Computed values

According to r2SCAN meta-GGA, an O atom (bonded to 1 In and 2 Zn; 3.48 Å from the defect) at an O vacancy holding one H (charge +1; as H on metal; the missing O was bonded to 3 In; nearest metals In at 2.1 Å, In at 2.2 Å, In at 2.6 Å, Ga at 2.7 Å and Ga at 3.2 Å) in a-InGaZnO (In:Ga:Zn = 2:1:3) (remark: such values missed their lab check; a learned potential made the glass) has a ¹⁷O quadrupolar coupling constant C_Q of 3.87 MHz and a quadrupole asymmetry parameter η of 0.53. At the HSE06 on r2SCAN geometries level, an O atom (bonded to 2 In and 1 Ga; 3.22 Å from the defect) at an O vacancy holding one H (charge -1; as H on metal; the missing O was bonded to 3 In and 1 Ga; nearest metals In at 2.1 Å, In at 2.2 Å, Ga at 2.5 Å, In at 2.7 Å and In at 3.6 Å) in amorphous In-Ga oxide (In:Ga = 3:1) (remark: such values missed their lab check; a learned potential made the glass; it may ionize in a larger cell; metals trap two of the electrons, and in HSE06 such forms are almost never as stable as charge +1) shows a ¹⁷O quadrupolar coupling constant C_Q of 5.39 MHz.